KFeIrP2 in #119 by r²SCAN => K 3p electron count per atom (filled states) 6.0, band center ε_3p − E_F of occupied K states -14.92 eV, Fe 3d electron count per atom (filled states) 6.9, band center ε_3d − E_F of occupied Fe states -2.52 eV, Ir 5d electron count per atom (filled states) 8.0, band center ε_5d − E_F of occupied Ir states -4.03 eV
Zr2AuC in #63 by r²SCAN => modulus of rigidity (G) 58.4 GPa, modulus of elasticity in tension 157 GPa, Poisson's ratio ν 0.34, mass density 9.76 g/cm³, bulk modulus 165 GPa, elastic anisotropy (universal index) 2.8
Sr2Rh4Ga3Sn in P-4m2 by r²SCAN => Drude plasma frequency 3.82 eV, square root of the mean-square Fermi velocity 4.71 ×10⁵ m/s, resistivity–mean free path product (ρλ) 17.0 ×10⁻¹⁶ Ω m², min. plasma freq. 2.72 eV, highest plasma frequency ω_p in any direction 4.26 eV, ρ_0λ along the best axis 13.8 ×10⁻¹⁶ Ω m²
ordered W0.5Mo0.5Mn2 in #216 by r²SCAN => partial DOS of W 5d states at E_F per eV and W atom 0.59, partial DOS of Mo 4d states at E_F per eV and Mo atom 0.61, partial DOS of Mn 3d states at E_F per eV and Mn atom 0.57